DFT results

[SevenNet-l3i5 (machine-learned potential)] (110) In₃Te surface in P4/mmm, No. 123, 5.6 Å slab: surface energy = 0.18 J m⁻²
[MACE-MPA-0+D3(BJ) (machine-learned potential)] (110) BeCN₂ surface in I4̄2d, No. 122, 13.6 Å slab: surface energy = 0.18 J m⁻²
[DFT-LDA] (112̄0) Ag₃Cu surface in P6̄m2, No. 187, 5.6 Å slab: work function = 4.67 eV
[DFT-LDA] Hg₇Se₂Te₅ in P1, No. 1, S_Te (site 2 of 5), 1/10 substitution: computed E_LUMO − E_HOMO = 0.000 eV
[r²SCAN] TaW₂Mo₃C₃ in Cm, No. 8, neutral V_Mo (site 2 of 3), 27-site supercell: N(E) within ~0.4 eV of EF = 0.407 states/eV per atom
[DFT-LDA] (110) InGa₄Al surface in C2/m, No. 12, 11.8 Å slab: computed VBM–CBM gap = 0.00 eV
[MACE-MPA-0+D3(BJ) (machine-learned potential)] InGeTe in R-3m: enthalpy of formation = -0.13 eV/atom
[r²SCAN] Sc₂Hf₂Zr in R3̄m, No. 166, neutral Hfᵢ, 35-site supercell (remark: doubtful: a label or description may not fit the structure that was computed): N(E) within ~0.4 eV of EF = 1.297 states/eV per atom
[r²SCAN] (100) Ta₂Pd surface in P4/nmm, No. 129, 8.2 Å slab: surface energy = 2.76 J m⁻²
[GGA-PBEsol] (001) Co₂Pd₆Ni surface in Fmmm, No. 69, 11.4 Å slab: magnetization M = 0.79 μ_B/atom
[r²SCAN] PdNi₂Si₃ in P4mm, No. 99: a = 3.200 Å, lattice parameter c = 14.46 Å
[DFT-LDA] Zr₃Si₂Ge in C2/c, No. 15: N(E) within ~0.4 eV of EF = 0.362 states/eV per atom